| compound | space group | system | method | remark | surface energy [J/m2] |
|---|---|---|---|---|---|
| MoSi2-type FeAl₂ | - | (101) slab, 14.0 Å film | PET-OMAD-S+D3(BJ) (machine-learned potential) | - | 3.04 |
| ScVB2 | P21/m | (010) surface, 7.6 Å film | r2SCAN+rVV10 | doubtful: it includes the strain energy of another functional's geometry | 2.89 |
| BiSb₃Se₂Te₄ | Cm | (010) slab, 4.2 Å film | PBEsol | - | 0.26 |
| CsAg₃S₂ | C2/m | (100) slab, 14.6 Å film | r²SCAN | doubtful: it includes the strain energy of another functional's geometry | 0.46 |
| PtNi₃Al₄ | Cmmm | (100) slab, 5.8 Å film | MACE-MPA-0 (machine-learned potential) | - | 1.90 |
| SrCu2Ge2 | I4/mmm | (100) surface, 8.4 Å film | PBEsol | - | 1.13 |
| HfVSe₄ | P2₁/c | (001) slab, 11.9 Å film | PBEsol | - | 0.66 |
| FePtNi | P3m1 | (112̄0) slab, 4.0 Å film | SevenNet-l3i5 (machine-learned potential) | - | 1.42 |